Computed values

calcium lead iodide Ca₂PbI₆ (No. 162), ultrathin sheet, 3-layer slab by HISS+SOC => electron affinity 3.6 eV
(1 0 0)-oriented Ag₃PSe₄ surface (No. 31), 11.8 Å thick film by HLE17 => electron affinity 5.2 eV
(1 0 0)-oriented CsHO surface (No. 62), 8.8 Å thick film by PBEsol => electron affinity 0.8 eV
rubidium chromium selenide RbCrSe₂ (No. 164), (11-20) surface plane, 7.6 Å thick film by HSE06 => electron affinity 2.8 eV
lutetium bismuth oxide LuBiO₃ (No. 161), (11-20) surface plane, 11.8 Å thick film by PBEsol => electron affinity 3.3 eV
vanadium cadmium bromide V₂CdBr₆, ultrathin sheet by HISS => electron affinity 2.9 eV
Hg2Zn3Se3Te2 (R3m), (11-20) surface, 8.5 Å film by r2SCAN => electron affinity 4.1 eV
manganese platinum oxide MnPt₃O₈, neutral O vacancy defect (next to 1 Mn and 2 Pt) in a sheet, 36-atom supercell by r2SCAN+rVV10 (remark: not the ground state) => electron affinity 6.3 eV
calcium cadmium arsenide Ca₂CdAs₂ (No. 36), (0 1 0) surface plane, 16.2 Å thick film by LDA => electron affinity 2.8 eV
potassium sodium mercury bromide KNaHg₂Br₆ (No. 148), (11-20) surface plane, 14.2 Å thick film by LDA => electron affinity 4.5 eV
MgPSe3, sheet by LDA => electron affinity 4.0 eV
half-Heusler LiZnAs (F-43m), (110) surface, 8.3 Å film by HISS+SOC => electron affinity 2.6 eV
RhTeBr (P3m1), sheet, 2 layers by LDA+SOC (remark: doubtful) => electron affinity 4.2 eV
magnesium scandium tin oxide MgSc₂SnO₆, (10-10) thin film, thickness ≈ 9 Å, indices referred to the ordered cell, In substituted for the outermost Sc by PBEsol => electron affinity 4.9 eV
gallium aluminum antimonide GaAl₂Sb₃ (No. 9), (0 1 0) surface plane, 6.5 Å thick film by LDA => electron affinity 4.9 eV
Pt₂S₃Se, ultrathin sheet by r2SCAN+D3(BJ) => electron affinity 4.6 eV